Simulation summary

With SevenNet-0 (machine-learned potential), we obtain for SrYScTe$_4$ (P2/m) an E$_{form}$ of -1.5 eV/atom.

Calculations on YSi$_2$NbO$_8$ (I-4) with GGA-PBEsol yield a polarization-averaged long-wavelength refractive index of 2.224 and a birefringence Δn (n$_e$ − n$_o$) of -0.053.

With TM, we obtain for CuSnAsTe (R3m) an E$_{form}$ of 0.0 eV/atom.

With BEEF-vdW, we obtain for WIr$_2$Ga (P4/mmm) (lattice parameters set to TaIr$_2$Ga values) a density of states within about 0.2 eV of the Fermi energy of 0.354 states/eV per atom and an average electron speed at the Fermi level of 6.261 10⁵ m/s.